Q: What does LDA (VWN) give for a two-dimensional structure of ordered MoSe$_{0.5}$S$_{0.5}$Te (remark: doubtful: it includes the strain energy of another functional's geometry)?
A: The E$_{mix}$ (reference: MoSTe and MoSeTe sheets of the same type) is -2.890 meV per atom.

Task: estimate the PET-MAD-S 1.6 (machine-learned potential) result for a two-dimensional structure of ordered MoSe$_{0.75}$S$_{0.25}$Te (remark: doubtful: the cell and its end members may not have kept one structure).
Answer: E$_{mix}$ (reference: MoSTe and MoSeTe sheets of the same type) -2.960 meV per atom

Task: estimate the MACE-MPA-0 (machine-learned potential) result for a sheet of Mo3SeS2Te3.
Answer: E$_{mix}$ (reference: MoSTe and MoSeTe sheets of the same type) 3.229 meV per atom

Task: estimate the r²SCAN result for a two-dimensional structure of Mo$_3$Se$_2$STe$_3$ (remark: doubtful: it includes the strain energy of another functional's geometry).
Answer: E$_{mix}$ (reference: MoSTe and MoSeTe sheets of the same type) 3.143 meV per atom